Simulation summary

PET-OMAD-S (machine-learned potential) gives In3Al3As4Sb2 [No. 8] a formation energy of -0.2 eV per atom.